Calculated properties

Task: estimate the PBEsol result for Si: silicon with 2 N, 1 Si and 1 H added, in charge state +1, structure 51d823.
Answer: energy from the start -1.42 eV

Q: What does r2SCAN give for GaN: the GaN(10−10) surface with 1 Ga and 4 H added, structure 9ca1e5?
A: The energy from the start is -2.19 eV.

Task: estimate the r2SCAN result for HfO2: monoclinic HfO2 with 2 C and 2 F added, and 2 O removed, structure be8ce1.
Answer: energy from the start -1.21 eV